Q: What does DFT-r2SCAN give for a neutral vacancy on the F sublattice (VF) (site 1 of 3) in copper fluorosilicate (No. 2) (32-atom simulation cell, with respect to the elemental phases) (remark: doubtful)?
A: The formation energy is 3.54 eV.

Task: estimate the rVV10 result for a neutral native I interstitial (I_i) in VCl2I (No. 38) (32-atom simulation cell, with respect to the elemental phases).
Answer: formation energy 1.12 eV

Q: What does DFT-PBEsol give for a neutral vacancy on the Cu sublattice (VCu) (site 1 of 4) in Cu9Al2Ge (No. 123) (48-atom simulation cell, with respect to the elemental phases)?
A: The formation energy is 0.62 eV.

Task: estimate the r2SCAN+SOC result for a neutral vacancy on the Ti sublattice (VTi) (8-fold site) in Ti3TaRu2 (No. 123) (24-atom simulation cell, with respect to the elemental phases).
Answer: formation energy 4.19 eV

Task: estimate the DFT-PBEsol result for a neutral vacancy on the Pd sublattice (VPd) in PdAg2F5 (No. 2) (32-atom simulation cell, with respect to the elemental phases).
Answer: formation energy 1.56 eV

Q: What does DFT-r2SCAN give for a neutral vacancy on the Mg sublattice (VMg) in Mg2MnRh3 (No. 123) (24-atom simulation cell, with respect to the elemental phases)?
A: The formation energy is 3.32 eV.

Q: What does MACE-MPA-0 (machine-learned potential) give for a neutral Cu antisite on the Mn site (CuMn) in stannite-type CuMn2InSe4 (32-atom simulation cell, with respect to the elemental phases)?
A: The formation energy is 0.21 eV.

Q: What does DFT-PBEsol give for a neutral Ir-on-Fe antisite in Fe2Ir9Rh (P4/mmm) (48-atom cell, from the pure elements) (remark: doubtful: the cell may not be fully relaxed)?
A: The formation energy is -0.18 eV.

Q: What does vdW-DF2 give for a neutral vacancy on the O sublattice (VO) in LiH3N3C3O3Cl (No. 160) (28-atom simulation cell, with respect to the elemental phases) (remark: doubtful: it includes the strain energy of another functional's geometry)?
A: The formation energy is 3.82 eV.

Q: What does SevenNet-l3i5 (machine-learned potential) give for a neutral Ga antisite on the In site (GaIn) (site 1 of 4) in In4Ga2P3As3 (No. 6) (24-atom simulation cell, with respect to the elemental phases)?
A: The formation energy is -0.32 eV.

Task: estimate the DFT-r2SCAN result for a neutral Ni vacancy in Zr4NiCu (I422) (24-atom cell, from the pure elements).
Answer: formation energy 1.81 eV

Q: What does TM give for a neutral Te antisite on the In site (TeIn) in BaIn2Te4 (No. 97) (28-atom simulation cell, with respect to the elemental phases) (remark: doubtful: it includes the strain energy of another functional's geometry)?
A: The formation energy is 2.34 eV.